DFT results

r²SCAN run on Ba2PtH6 in Cmce, orthorhombic finished: calculated band gap E_g = 2.10 eV